DFT results

[r2SCAN+rVV10] AgSb₂AlTe₅ in #156, zinc at the aluminum position, on 1 of 4 sublattice sites: lattice parameter along the a axis = 4.192 angstrom, c lattice constant = 17.08 angstrom, average distance from the dopant site to its 6 nearest neighbors = 2.917 angstrom, change in average atomic volume = 0.077 %
[PET-OMAD-S (machine-learned potential)] hcp Sc(0001) surface, 5.2 Å slab: surface energy = 1.09 J/m²